Computed values

Within r2SCAN, a neutral As-site vacancy (VAs) in sodium zinc arsenide (NaZnAs) in P4/nmm, #129 (supercell of 24 atoms) is found to have a mean radial displacement of the defect's first coordination shell (positive outward) of -0.163 angstrom and a maximum displacement of a host atom from its unrelaxed position of 0.168 angstrom.
A neutral Ni-site vacancy (VNi) in dinickel boride in I4/mcm, #140 (supercell of 24 atoms) was studied in PBE, where its mean radial displacement of the defect's first coordination shell (positive outward) equals -0.031 angstrom and its maximum displacement of a host atom from its unrelaxed position equals 0.139 angstrom.
Within PBE, a neutral Sc-site vacancy (VSc) in scandium gallium aluminum oxide (ScGaAl<sub>2</sub>O<sub>6</sub>) in R3, #146 (supercell of 40 atoms) is found to have a mean radial displacement of the defect's first coordination shell (positive outward) of 0.119 angstrom and a maximum displacement of a host atom from its unrelaxed position of 0.250 angstrom.
A neutral Nb-site vacancy (VNb) in niobium molybdenum aluminum carbide (NbMoAlC) in P-6m2, #187 (supercell of 32 atoms) was studied in PBE, where its mean radial displacement of the defect's first coordination shell (positive outward) equals -0.079 angstrom and its maximum displacement of a host atom from its unrelaxed position equals 0.085 angstrom.
Within r2SCAN, a neutral Al-on-In antisite defect (AlIn) (site 4 of 5) in In<sub>5</sub>AlP<sub>4</sub>As<sub>2</sub> in P3m1, #156 (supercell of 36 atoms) is found to have a mean radial displacement of the defect's first coordination shell (positive outward) of -0.147 angstrom and a maximum displacement of a host atom from its unrelaxed position of 0.158 angstrom.
A neutral O-site vacancy (v<sub>O</sub>) (next to 1 Hf, 1 Ti and 1 V) in hafnium titanium vanadium oxide (HfTi<sub>2</sub>VO<sub>8</sub>) in Cmmm, #65 (supercell of 24 atoms) was studied in LDA, where its mean radial displacement of the defect's first coordination shell (positive outward) equals 0.286 angstrom and its maximum displacement of a host atom from its unrelaxed position equals 0.349 angstrom.
Within PBE, a neutral Zn-site vacancy (VZn) (site 4 of 5) in magnesium zinc oxide (MgZn<sub>5</sub>O<sub>6</sub>) in Cm, #8 (supercell of 24 atoms) is found to have a mean radial displacement of the defect's first coordination shell (positive outward) of 0.175 angstrom and a maximum displacement of a host atom from its unrelaxed position of 0.195 angstrom.
A neutral S-site vacancy (VS) (site 4 of 4) in WMo<sub>3</sub>S<sub>4</sub>Se<sub>4</sub> in Pm, #6 (supercell of 24 atoms) was studied in rev-vdW-DF2, where its mean radial displacement of the defect's first coordination shell (positive outward) equals -0.019 angstrom and its maximum displacement of a host atom from its unrelaxed position equals 0.039 angstrom.
A neutral Ni-on-Mn antisite defect (NiMn) in Mn-Fe-Ni compound MnFeNi in I4mm, #107 (supercell of 54 atoms) was studied in PBE, where its mean radial displacement of the defect's first coordination shell (positive outward) equals -0.011 angstrom and its maximum displacement of a host atom from its unrelaxed position equals 0.053 angstrom.
Within PBE+D3(BJ), a neutral Hf-site vacancy (VHf) in SmSI-type hafnium nitride chloride (biaxially strained by +1.6% in the (0001) plane (ordered-cell indices), supercell of 24 atoms) is found to have a mean radial displacement of the defect's first coordination shell (positive outward) of 0.148 angstrom and a maximum displacement of a host atom from its unrelaxed position of 0.178 angstrom.
A neutral B vacancy in wurtzite BP in P63mc (36-atom cell) was studied in LDA, where its mean radial displacement of the defect's first coordination shell (positive outward) equals -0.003 angstrom and its maximum displacement of a host atom from its unrelaxed position equals 0.042 angstrom.
Within r2SCAN, a neutral Pt-on-W antisite defect (PtW) in W-Pt compound WPt<sub>2</sub> in Immm, #71 (supercell of 27 atoms) is found to have a mean radial displacement of the defect's first coordination shell (positive outward) of 0.033 angstrom and a maximum displacement of a host atom from its unrelaxed position of 0.042 angstrom.
A neutral Al-site vacancy (VAl) (site 1 of 2) in Al-Sn compound Al<sub>3</sub>Sn in I4/mmm, #139 (supercell of 32 atoms) was studied in r2SCAN, where its mean radial displacement of the defect's first coordination shell (positive outward) equals -0.044 angstrom and its maximum displacement of a host atom from its unrelaxed position equals 0.334 angstrom.
Within PBE, a neutral Zn vacancy (site 1 of 4) in Zn4SeTe3 in R3m (32-atom cell) is found to have a mean radial displacement of the defect's first coordination shell (positive outward) of -0.168 angstrom and a maximum displacement of a host atom from its unrelaxed position of 0.243 angstrom.
A neutral P vacancy (site 3 of 3) in Ta2Nb3P5 in P-6m2 (30-atom cell) was studied in PBEsol, where its mean radial displacement of the defect's first coordination shell (positive outward) equals -0.009 angstrom and its maximum displacement of a host atom from its unrelaxed position equals 0.040 angstrom.
Within PBEsol, a neutral Ta-site vacancy (VTa) in potassium tantalum niobium oxide (K<sub>2</sub>TaNbO<sub>6</sub>) in P4/mmm, #123 (supercell of 40 atoms) is found to have a mean radial displacement of the defect's first coordination shell (positive outward) of 0.122 angstrom and a maximum displacement of a host atom from its unrelaxed position of 0.169 angstrom.
A neutral O-site vacancy (VO) (site 2 of 8) in ordered Hf<sub>0.75</sub>Zr<sub>0.25</sub>O<sub>2</sub> in P1, #1 (supercell of 24 atoms) was studied in PBE, where its mean radial displacement of the defect's first coordination shell (positive outward) equals 0.007 angstrom and its maximum displacement of a host atom from its unrelaxed position equals 0.076 angstrom.
A neutral Ti-on-Hf antisite defect (TiHf) in HfTi<sub>2</sub>N<sub>2</sub>O in I4mm, #107 (supercell of 30 atoms) was studied in LDA, where its mean radial displacement of the defect's first coordination shell (positive outward) equals -0.035 angstrom and its maximum displacement of a host atom from its unrelaxed position equals 0.072 angstrom.
A neutral P vacancy (site 2 of 5) in Al6P5As in P3m1 (48-atom cell) was studied in PBEsol, where its mean radial displacement of the defect's first coordination shell (positive outward) equals -0.204 angstrom and its maximum displacement of a host atom from its unrelaxed position equals 0.557 angstrom.
A neutral Ti-on-Ta antisite defect (TiTa) in TiTaSiGe in Pmm2, #25 (supercell of 32 atoms) was studied in PBEsol, where its mean radial displacement of the defect's first coordination shell (positive outward) equals -0.017 angstrom and its maximum displacement of a host atom from its unrelaxed position equals 0.078 angstrom.
A neutral Si-site vacancy (VSi) in CaF2-type cobalt disilicide (supercell of 24 atoms) was studied in LDA, where its mean radial displacement of the defect's first coordination shell (positive outward) equals -0.005 angstrom and its maximum displacement of a host atom from its unrelaxed position equals 0.008 angstrom.
A neutral Na vacancy (site 7 of 7) in Na7Al3O8 in P-1 (36-atom cell) was studied in r2SCAN, where its mean radial displacement of the defect's first coordination shell (positive outward) equals 0.185 angstrom and its maximum displacement of a host atom from its unrelaxed position equals 0.278 angstrom.
Within PBE, a neutral Fe-on-Co antisite in CoFe in R-3m (32-atom cell) is found to have a mean radial displacement of the defect's first coordination shell (positive outward) of 0.022 angstrom and a maximum displacement of a host atom from its unrelaxed position of 0.022 angstrom.
Within PBEsol, a neutral Sc-on-In antisite defect (ScIn) in scandium indium nitride (Sc<sub>2</sub>InN<sub>3</sub>) in C2/m, #12 (supercell of 24 atoms) is found to have a mean radial displacement of the defect's first coordination shell (positive outward) of -0.051 angstrom and a maximum displacement of a host atom from its unrelaxed position of 0.082 angstrom.